First-principles data

[HSE06+SOC] In0.3125Al0.375Ga0.3125Sb/In0.875Ga0.125As on GaSb(110): electron barrier from the first layer into the second = -1.209 eV, hole barrier from the first layer into the second = 0.562 eV, calculated first layer's gap = 0.824 eV, calculated second layer's gap = 0.177 eV
[r²SCAN+rVV10] SiC(110) (F-43m) on a tetragonal ZrO2(100) substrate: work of separation = 2.27 J/m², shortest distance across = 1.64 Å, interface dipole = 1.86 eV
[r²SCAN+rVV10] Mg(0001) coating on MgO(001) (remark: this method failed a lab check: a work of adhesion's change between two substrates): work of separation = 0.43 J/m², work of adhesion (at most twice the metal's surface energy) = 0.43 J/m², contact angle = 110 degrees
[HSE06+SOC] interface of Al0.375Ga0.625Sb with Al0.125Ga0.875As0.1875Sb0.8125, strained to InAs (001): electron barrier from the first layer into the second = -0.446 eV, hole barrier from the first layer into the second = -0.028 eV, calculated first layer's gap = 1.064 eV, calculated second layer's gap = 0.590 eV